We ran HSE06 + spin-orbit coupling on the InSb0.125As0.875/Al0.1875In0.8125As interface grown on AlSb(001) and found that its conduction band offset (Al0.1875In0.8125As relative to InSb0.125As0.875) is 0.218 eV, its valence band offset (InSb0.125As0.875 relative to Al0.1875In0.8125As) is 0.123 eV, its theoretical energy gap of InSb0.125As0.875 is 0.102 eV and its theoretical energy gap of Al0.1875In0.8125As is 0.443 eV.
We ran r2SCAN on an In gate on HfSiO4 (remark: a learned potential made the glass) and found that its workfunction of the detached gate metal is 3.933 eV and its ideal work of separation with unrelaxed surfaces is 0.204 J m-2.
When Sn(100) on a Ru-terminated caesium chloride-type RuSi(111) substrate is calculated with r2SCAN+rVV10, the work of separation is 2.61 J m-2, the effective work of adhesion min(W_sep, 2γ_metal) is 1.19 J m-2, the Young contact angle θY is 0 deg and the interfacial distance is 1.82 Å.
We ran r2SCAN on InP(100) contacted by Pd3B and found that its areal energy density of the interface is 0.30 J m-2.
When a tetragonal AgInSe2(110)/cubic CdS(110) junction is calculated with r2SCAN+rVV10, the work of separation is 0.98 J m-2, the shortest interatomic distance across the interface is 2.45 Å and the interface dipole is 0.17 eV.
We ran HSE06 on Se in place of Ge or Si at the interface of NiSi0.5Ge0.5(010) on Si0.5Ge0.5(001) (1.62×10¹⁴ per cm²) (remark: a nearly equal site gives another shift; an idealized interface; the same calculation in r2SCAN failed its lab check) and found that its n-type Schottky barrier height is 0.68 eV and its φB,p is 0.24 eV.
When cubic GaSb(110) deposited on cubic LaAlO3(110) is calculated with r2SCAN+rVV10 with HSE06 band edges, the valence band offset (GaSb relative to LaAlO3) is 3.73 eV and the conduction band offset (GaSb relative to LaAlO3) is -0.53 eV.
We ran r2SCAN+rVV10 on a corundum-type Mg4Nb2O9(0001)/t-ZrO2(001) junction and found that its work of separation is 1.14 J m-2, its shortest interatomic distance across the interface is 1.93 Å and its interface dipole is -1.77 eV.
We ran r2SCAN+rVV10 with dielectric-dependent hybrid r2SCAN band edges on tetragonal AgAlSe2(110) deposited on cubic AlAs(110) (remark: this method missed its lab check) and found that its valence band offset (AgAlSe2 relative to AlAs) is -0.61 eV and its conduction band offset (AgAlSe2 relative to AlAs) is -0.07 eV.
We ran r2SCAN+rVV10 with HSE06 band edges on rhombohedral RbTmS2(10-11) deposited on cubic Si(100) (remark: 4f levels left out) and found that its valence band offset (RbTmS2 relative to Si) is -1.73 eV and its conduction band offset (RbTmS2 relative to Si) is 0.34 eV.
When a crystalline Pt3Ni gate on HfSiO4 is calculated with r2SCAN (remark: a learned potential made the glass), the workfunction of the detached gate metal is 5.579 eV and the ideal work of separation with unrelaxed surfaces is 0.809 J m-2.
When Pnma SrH2(100) on I41/a CaMoO4(001) is calculated with r2SCAN+rVV10 with HSE06 band edges, the valence band offset (SrH2 relative to CaMoO4) is 2.15 eV and the conduction band offset (SrH2 relative to CaMoO4) is 1.54 eV.
When monoclinic Ga2O3(100) deposited on spinel ZnRh2O4(100) is calculated with r2SCAN+rVV10 with HSE06 band edges, the valence band offset (Ga2O3 relative to ZnRh2O4) is -1.27 eV and the conduction band offset (Ga2O3 relative to ZnRh2O4) is -0.04 eV.
When R3m InSe(0001) on C2/c NdNbO4(010) is calculated with r2SCAN+rVV10, the work of separation is 0.35 J m-2, the shortest interatomic distance across the interface is 3.00 Å and the interface dipole is -0.20 eV.
We ran r2SCAN on GaN(000-1) contacted by V3Ge and found that its areal energy density of the interface is 0.95 J m-2.
We ran r2SCAN+rVV10 on a tetragonal LaOBr(001)/hexagonal Ti(0001) junction (remark: an idealized interface; this method failed its lab check) and found that its ion-clamped inverse interfacial capacitance Ci⁻¹ is -3.6 m²/F and its interface contribution to EOT (frozen ions) is -1.3 Å.
When an orthorhombic Bi2TeO6(010)/orthorhombic GeSe(001) junction is calculated with r2SCAN+rVV10, the work of separation is 0.78 J m-2, the shortest interatomic distance across the interface is 1.80 Å and the interface dipole is 0.28 eV.
We ran r2SCAN+rVV10 on CuAu(101) on N-ended TaN(10−12) (tungsten carbide structure) and found that its work of separation is 1.55 J m-2, its effective work of adhesion min(W_sep, 2γ_metal) is 1.55 J m-2, its Young contact angle θY is 84 deg and its interfacial distance is 1.87 Å.
We ran r2SCAN+rVV10 with HSE06 band edges on cubic SrO(100) deposited on vacancy-ordered double perovskite Cs2ZrCl6(100) and found that its valence band offset (SrO relative to Cs2ZrCl6) is 2.11 eV and its conduction band offset (SrO relative to Cs2ZrCl6) is 1.97 eV.
When Zn(0001) on an Al2O3(01−12) (corundum type) substrate is calculated with r2SCAN+rVV10 with HSE06 band edges, the Ec − EF at the interface is 3.47 eV.
We ran r2SCAN+rVV10 on an orthorhombic BaPdS2(110)/hexagonal GaS(0001) junction and found that its work of separation is 0.30 J m-2, its shortest interatomic distance across the interface is 3.50 Å and its interface dipole is -0.83 eV.
When Rh(111) on a fluorite-type SrF2(111) substrate is calculated with r2SCAN+rVV10, the interfacial distance is 2.38 Å.
We ran r2SCAN+rVV10 on a monoclinic Ni3Sn4(001)/chalcopyrite MgGeAs2(001) junction and found that its shortest interatomic distance across the interface is 2.27 Å and its interface dipole is -0.14 eV.
We ran r2SCAN+rVV10 with HSE06 band edges on cubic ZrO2(110) deposited on monoclinic TaON(100) and found that its valence band offset (ZrO2 relative to TaON) is -0.07 eV and its conduction band offset (ZrO2 relative to TaON) is 1.85 eV.
We ran r2SCAN+rVV10 on Pb(111) on a ruthenium diboride-type RuB2(110) substrate and found that its work of separation is 1.55 J m-2, its effective work of adhesion min(W_sep, 2γ_metal) is 0.93 J m-2, its Young contact angle θY is 0 deg and its interfacial distance is 2.26 Å.
When trigonal PtSe2(0001) on a cubic antiperovskite Ca3PN(110) substrate is calculated with r2SCAN+rVV10 with HSE06 band edges (remark: this method failed a lab check: a barrier's change between two metals on one substrate), the Ec − EF at the interface is 1.65 eV and the EF − Ev at the interface is -0.03 eV.
We ran r2SCAN on sulfur in tungsten at 750 K and found that its GB segregation free energy is -2.910 eV, its minimum segregation energy is -3.728 eV and its solute relaxation volume is -1.079 Å3.
We ran r2SCAN+rVV10 on a cubic Si(100)/rhombohedral MoS2(0001) junction and found that its work of separation is 0.63 J m-2, its shortest interatomic distance across the interface is 2.33 Å and its interface dipole is -0.21 eV.
When a monoclinic Cu6Sn5(001)/CsCl-type TbMg(110) junction is calculated with r2SCAN+rVV10, the work of separation is 2.55 J m-2, the shortest interatomic distance across the interface is 2.51 Å and the work function difference (Cu6Sn5 minus TbMg) is 0.82 eV.
When cubic CoSi2(111) on a rhombohedral MgCN2(01-12) substrate is calculated with r2SCAN+rVV10 with HSE06 band edges (remark: this method failed a lab check: a barrier's change between two metals on one substrate), the Ec − EF at the interface is 2.61 eV and the EF − Ev at the interface is 2.42 eV.
When substitutional As at the SiO2/Si(111) interface, Si site, graded interface model (impurity sheet density 1.95×10¹⁴ cm⁻²) is calculated with HSE06 (remark: a nearly equal site gives another shift; an idealized interface; this method failed its lab check), the energy change on moving the impurity from bulk silicon to the interface is -0.01 eV.
When a triclinic CaGe2O5(10-1)/tetragonal BaMoO4(101) junction is calculated with r2SCAN+rVV10, the work of separation is 0.83 J m-2, the shortest interatomic distance across the interface is 2.37 Å and the interface dipole is 0.60 eV.